With HSEsol, we obtain for Mn3Ta2O8 (manganese tantalum oxide) (I4_1/a, No. 88) a Mn spin moment of 4.24 Bohr magnetons.